First-principles data

Compound	System	Functional	Remark	Result
Ta(NH)I* → Ta(HI)N* on the N-terminated ε-TaN(10-11) surface	-	harmonic transition-state theory on RPBE//rev-vdW-DF2	only an estimate, as no saddle converged	log₁₀ of the forward rate constant k$_f$ (s⁻¹) at 200 °C -13.5; log₁₀ of the forward rate constant k$_f$ (s⁻¹) at 300 °C -8.8; log₁₀ of the forward rate constant k$_f$ (s⁻¹) at 400 °C -5.5; log10(k_−1/s⁻¹), reverse step, T = 300 °C 10.0
the reaction Ti(CH3)CpCl2* + H* → TiCpCl2* + CH4* on Al-terminated Al3Ti(110)	-	harmonic transition-state theory on RPBE//rev-vdW-DF2	the barrier may be far too high, as the path may not begin at the reactant's lowest pose	common logarithm of the rate constant of the forward reaction in s⁻¹ per site, at 200 °C and unit coverages 5.9; common logarithm of the rate constant of the forward reaction in s⁻¹ per site, at 300 °C and unit coverages 7.2; common logarithm of the rate constant of the forward reaction in s⁻¹ per site, at 400 °C and unit coverages 8.1; base-10 logarithm of the per-site reverse rate constant in s⁻¹ at 300 °C and unit coverages -10.2
the reaction SiHF2* → SiHF* + F* on Ru(0001)	-	harmonic transition-state theory on RPBE//rev-vdW-DF2	further bonds break past the saddle	log₁₀ of the forward rate constant k$_f$ (s⁻¹) at 200 °C -0.5; log₁₀ of the forward rate constant k$_f$ (s⁻¹) at 300 °C 1.8; log₁₀ of the forward rate constant k$_f$ (s⁻¹) at 400 °C 3.5
the reaction cyclo[CCCHCHCH]* → CCHCHCHC* on Mo(110)	-	harmonic transition-state theory on RPBE//rev-vdW-DF2	-	log₁₀ of the forward rate constant k$_f$ (s⁻¹) at 200 °C 4.6; log₁₀ of the forward rate constant k$_f$ (s⁻¹) at 300 °C 6.2; log₁₀ of the forward rate constant k$_f$ (s⁻¹) at 400 °C 7.2; log10(k_−1/s⁻¹), reverse step, T = 300 °C 1.8
bond-breaking step that turns adsorbed CH$_3$N(CH)CCH$_2$ into adsorbed CH$_3$N(CH)CCH plus hydrogen adatom on Al/Co-terminated CoAl(110)	-	harmonic transition-state theory on RPBE//rev-vdW-DF2	-	log₁₀ of the forward rate constant k$_f$ (s⁻¹) at 200 °C 9.9; log₁₀ of the forward rate constant k$_f$ (s⁻¹) at 300 °C 10.5; log₁₀ of the forward rate constant k$_f$ (s⁻¹) at 400 °C 10.9; base-10 logarithm of the per-site reverse rate constant in s⁻¹ at 300 °C and unit coverages 4.2
surface reaction Al(N(CH$_3$)$_2$)2Cl(ads) → Al(N(CH$_3$)$_2$)2(ads) + Cl(ads) on Al$_3$Sc(111) with mixed Al/Sc termination	-	harmonic transition-state theory on r²SCAN+rVV10//rev-vdW-DF2	the same calculation in rev-vdW-DF2 missed its lab check on barriers	log₁₀ of the forward rate constant k$_f$ (s⁻¹) at 200 °C 8.3; log₁₀ of the forward rate constant k$_f$ (s⁻¹) at 300 °C 9.3; log₁₀ of the forward rate constant k$_f$ (s⁻¹) at 400 °C 10.0; base-10 logarithm of the per-site reverse rate constant in s⁻¹ at 300 °C and unit coverages 8.3; base-10 logarithm of the reactive sticking coefficient at 300 °C 0.0
bond-breaking step that turns adsorbed HCN into adsorbed CH plus nitrogen adatom on Al/Ir-terminated IrAl(110)	-	harmonic transition-state theory on RPBE//rev-vdW-DF2	-	log₁₀ of the forward rate constant k$_f$ (s⁻¹) at 200 °C -1.8; log₁₀ of the forward rate constant k$_f$ (s⁻¹) at 300 °C 0.7; log₁₀ of the forward rate constant k$_f$ (s⁻¹) at 400 °C 2.5; base-10 logarithm of the per-site reverse rate constant in s⁻¹ at 300 °C and unit coverages 4.1; base-10 logarithm of the reactive sticking coefficient at 300 °C -12.0
bond scission of adsorbed ZnF$_2$ that gives ZnF* and F* on rhodium (111)	-	harmonic transition-state theory on rev-vdW-DF2	this method missed its lab check on barriers	log₁₀ of the forward rate constant k$_f$ (s⁻¹) at 200 °C 11.3; log₁₀ of the forward rate constant k$_f$ (s⁻¹) at 300 °C 11.6; log₁₀ of the forward rate constant k$_f$ (s⁻¹) at 400 °C 11.8; base-10 logarithm of the per-site reverse rate constant in s⁻¹ at 300 °C and unit coverages 11.1; base-10 logarithm of the reactive sticking coefficient at 300 °C 0.0
reaction Ti(CH3CH(CH3)O)4(NH2)* → Ti(CH3CH(CH3)O)4* + NH2* on N/Ti-terminated TiN(100)	-	harmonic transition-state theory on optB88-vdW//rev-vdW-DF2	the same calculation in rev-vdW-DF2 missed its lab check on barriers	log₁₀ of the forward rate constant k$_f$ (s⁻¹) at 200 °C 2.5; log₁₀ of the forward rate constant k$_f$ (s⁻¹) at 300 °C 4.4; log₁₀ of the forward rate constant k$_f$ (s⁻¹) at 400 °C 5.7; base-10 logarithm of the per-site reverse rate constant in s⁻¹ at 300 °C and unit coverages 6.4
bond scission of adsorbed CFCO that gives CCO* and F* on copper (111)	-	harmonic transition-state theory on optB88-vdW//rev-vdW-DF2	the same calculation in rev-vdW-DF2 missed its lab check on barriers	log₁₀ of the forward rate constant k$_f$ (s⁻¹) at 200 °C 11.0; log₁₀ of the forward rate constant k$_f$ (s⁻¹) at 300 °C 11.5; log₁₀ of the forward rate constant k$_f$ (s⁻¹) at 400 °C 11.8; base-10 logarithm of the per-site reverse rate constant in s⁻¹ at 300 °C and unit coverages -2.5
adsorbed SiCH3 + adsorbed H → adsorbed CH4 + adsorbed Si over Ir(111)	-	harmonic transition-state theory on rev-vdW-DF2	this method missed its lab check on barriers	common logarithm of the rate constant of the forward reaction in s⁻¹ per site, at 200 °C and unit coverages -9.6; common logarithm of the rate constant of the forward reaction in s⁻¹ per site, at 300 °C and unit coverages -5.7; common logarithm of the rate constant of the forward reaction in s⁻¹ per site, at 400 °C and unit coverages -2.9; base-10 logarithm of the per-site reverse rate constant in s⁻¹ at 300 °C and unit coverages 0.3
Cl–H bond scission of HCl* to Cl* + H* over the Co/Si termination of CoSi$_2$(110)	-	harmonic transition-state theory on optB88-vdW//rev-vdW-DF2	the same calculation in rev-vdW-DF2 missed its lab check on barriers	log₁₀ of the forward rate constant k$_f$ (s⁻¹) at 200 °C 11.6; log₁₀ of the forward rate constant k$_f$ (s⁻¹) at 300 °C 11.6; log₁₀ of the forward rate constant k$_f$ (s⁻¹) at 400 °C 11.7; base-10 logarithm of the per-site reverse rate constant in s⁻¹ at 300 °C and unit coverages 3.8; base-10 logarithm of the reactive sticking coefficient at 300 °C -0.3
bond-breaking step that turns adsorbed CH$_3$NH$_2$ into adsorbed CH$_3$NH plus hydrogen adatom on Ni/Si-terminated NiSi(111)	-	harmonic transition-state theory on rev-vdW-DF2	this method missed its lab check on barriers	log₁₀ of the forward rate constant k$_f$ (s⁻¹) at 200 °C 6.4; log₁₀ of the forward rate constant k$_f$ (s⁻¹) at 300 °C 7.6; log₁₀ of the forward rate constant k$_f$ (s⁻¹) at 400 °C 8.4; base-10 logarithm of the per-site reverse rate constant in s⁻¹ at 300 °C and unit coverages 2.4; base-10 logarithm of the reactive sticking coefficient at 300 °C 0.0
CH$_3$(a) → CH$_2$(a) + H(a) on the Al-terminated (110) face of Al$_3$Ta	-	harmonic transition-state theory on optB88-vdW//rev-vdW-DF2	the same calculation in rev-vdW-DF2 missed its lab check on barriers	log₁₀ of the forward rate constant k$_f$ (s⁻¹) at 200 °C -4.0; log₁₀ of the forward rate constant k$_f$ (s⁻¹) at 300 °C -1.2; log₁₀ of the forward rate constant k$_f$ (s⁻¹) at 400 °C 0.8; base-10 logarithm of the per-site reverse rate constant in s⁻¹ at 300 °C and unit coverages 4.0
reaction AlH3(N(CH3)3)* → AlH3* + N(CH3)3* on Al/Ni-terminated NiAl(110) precovered with 8.5 CO per nm²	0.94 nm² surface supercell	harmonic transition-state theory on RPBE//rev-vdW-DF2	only an estimate, as no saddle converged; may be too fast, as any rise to the separated fragments isn't counted; the reactant is unbound in this method, so this means little	log₁₀ of the forward rate constant k$_f$ (s⁻¹) at 200 °C 9.0; log₁₀ of the forward rate constant k$_f$ (s⁻¹) at 300 °C 10.0; log₁₀ of the forward rate constant k$_f$ (s⁻¹) at 400 °C 10.7
the reaction Mo(CH3NCH2)(N(CH3)2)3* → Mo(N(CH3)2)3* + CH3NCH2* on Si-terminated hexagonal MoSi2(10-11)	-	harmonic transition-state theory on optB88-vdW//rev-vdW-DF2	the same calculation in rev-vdW-DF2 missed its lab check on barriers; no saddle, as the path falls straight to the products	log₁₀ of the forward rate constant k$_f$ (s⁻¹) at 200 °C 13.0; log₁₀ of the forward rate constant k$_f$ (s⁻¹) at 300 °C 13.1; log₁₀ of the forward rate constant k$_f$ (s⁻¹) at 400 °C 13.1; base-10 logarithm of the per-site reverse rate constant in s⁻¹ at 300 °C and unit coverages 1.6
bond scission of adsorbed CH$_3$N(C)CH$_2$CNCH$_3$ that gives CH$_3$N(C)CH$_2$CNCH$_2$* and H* on nickel (111)	-	harmonic transition-state theory on optB88-vdW//rev-vdW-DF2	the same calculation in rev-vdW-DF2 missed its lab check on barriers	log₁₀ of the forward rate constant k$_f$ (s⁻¹) at 200 °C 1.1; log₁₀ of the forward rate constant k$_f$ (s⁻¹) at 300 °C 3.2; log₁₀ of the forward rate constant k$_f$ (s⁻¹) at 400 °C 4.6; base-10 logarithm of the per-site reverse rate constant in s⁻¹ at 300 °C and unit coverages 6.7
the reaction Ti(N(CH3)2)2* → Ti(CH3NCH2)(N(CH3)2)* + H* on Al-terminated γ-TiAl(110)	-	harmonic transition-state theory on rev-vdW-DF2	this method missed its lab check on barriers; the barrier may be too low, as DFT didn't follow the whole path	log₁₀ of the forward rate constant k$_f$ (s⁻¹) at 200 °C 8.4; log₁₀ of the forward rate constant k$_f$ (s⁻¹) at 300 °C 9.1; log₁₀ of the forward rate constant k$_f$ (s⁻¹) at 400 °C 9.7; base-10 logarithm of the per-site reverse rate constant in s⁻¹ at 300 °C and unit coverages 6.2
splitting of CH$_2$NH* into CH$_2$* + NH* on the mixed cobalt/silicon-terminated CoSi(100) surface	-	harmonic transition-state theory on optB88-vdW//rev-vdW-DF2	the same calculation in rev-vdW-DF2 missed its lab check on barriers	log₁₀ of the forward rate constant k$_f$ (s⁻¹) at 200 °C -0.3; log₁₀ of the forward rate constant k$_f$ (s⁻¹) at 300 °C 2.1; log₁₀ of the forward rate constant k$_f$ (s⁻¹) at 400 °C 3.8; base-10 logarithm of the per-site reverse rate constant in s⁻¹ at 300 °C and unit coverages 3.0; base-10 logarithm of the reactive sticking coefficient at 300 °C -0.2
SiBrI$_3$(a) → SiBrI$_2$(a) + I(a) on the Si-terminated (110) face of Mo$_3$Si	-	harmonic transition-state theory on optB88-vdW//rev-vdW-DF2	the same calculation in rev-vdW-DF2 missed its lab check on barriers; the barrier may be too low, as DFT didn't follow the whole path; it probably has a faster way to split	log₁₀ of the forward rate constant k$_f$ (s⁻¹) at 200 °C 10.9; log₁₀ of the forward rate constant k$_f$ (s⁻¹) at 300 °C 11.2; log₁₀ of the forward rate constant k$_f$ (s⁻¹) at 400 °C 11.4; base-10 logarithm of the per-site reverse rate constant in s⁻¹ at 300 °C and unit coverages 5.9; base-10 logarithm of the reactive sticking coefficient at 300 °C 0.0